Calculated properties

PdPt (P4/nmm), (100) facet, 6.9 Å film
functional: PBE
remark: doubtful: it includes the strain energy of another functional's geometry
surface energy: 1.7 J/m2